Q: What does r²SCAN+rVV10 give for CsZnGaAs$_2$ (I-4m2)?
A: The ΔE$_f$ is -0.52 eV per atom.

Q: What does vdW-DF-cx give for Tl2PbSb2O5 (Cm) (no spin)?
A: The ΔE$_f$ is -1.06 eV per atom.

Task: estimate the r2SCAN result for Na$_3$TaTe$_4$ (P-43m).
Answer: ΔE$_f$ -0.76 eV per atom

Task: estimate the HSE06+D3 result for BOF (Cmc21).
Answer: ΔE$_f$ -2.67 eV per atom
In experiments on B3O3F3 (phase not stated), the formation enthalpy is -2454 kJ/mol (298.15 K, solution calorimetry).

Q: What does r2SCAN give for LaPaAl$_2$ (Amm2)?
A: The ΔE$_f$ is -0.12 eV per atom.

Q: What does r2SCAN give for Hf$_2$Os$_2$Ir$_4$B (I4/mmm)?
A: The ΔE$_f$ is -0.74 eV per atom.

Q: What does r2SCAN give for CsRbSi$_2$ (C2/c)?
A: The ΔE$_f$ is -0.14 eV per atom.

Task: estimate the r²SCAN+rVV10 result for rubidium monoxide (Fd-3m).
Answer: ΔE$_f$ -1.04 eV per atom
As measured, Rb2O (antifluorite, Fm-3m) has a formation enthalpy of -1.14 eV/atom (298 K).